Calculated properties

DFT-PBE run on tetragonal Be₂Os (#139) finished: V/N = 10.3 Å^3/atom
r2SCAN+rVV10 run on Ra2BiTe (C2/m) finished: V/N = 46.0 Å^3/atom
DFT-r2SCAN run on HfSn2O6 (P42/mnm) finished: V/N = 12.3 Å^3/atom
DFT-r2SCAN run on CsSH (Pnma) finished: V/N = 26.4 Å^3/atom
DFT-PBE run on hexagonal CoMnB (#189) finished: V/N = 9.3 Å^3/atom
r2SCAN+U run on triclinic CoSeO₃·H₂O (#2) finished: V/N = 13.1 Å^3/atom
DFT-PBE run on orthorhombic Mn₂VB₂C (#65) finished: V/N = 8.5 Å^3/atom
DFT-r2SCAN run on Na5VO4(SO4) (P21) finished: V/N = 14.8 Å^3/atom
DFT-r2SCAN run on tetragonal InMg₄Ca₅ (#83) finished: V/N = 30.6 Å^3/atom
r2SCAN+U run on cubic PdMnRb₂F₆ (#225) finished: V/N = 15.5 Å^3/atom
r2SCAN+rVV10 run on monoclinic ULiI₆ (#5) finished: V/N = 39.6 Å^3/atom
HSEsol run on tetragonal Ag₂SrSe₂ (#139) finished: V/N = 22.8 Å^3/atom